Al-site Cl at the [1-10] symmetric tilt Σ3 (112) grain boundary in CsCl-type RhAl, on the Al site under the strongest compression, 1 solute/0.87 nm² / r2SCAN meta-GGA (remark: not checked against measurements) / impurity segregation energy with respect to a substitutional lattice site in bulk RhAl (negative if bound) -0.14 eV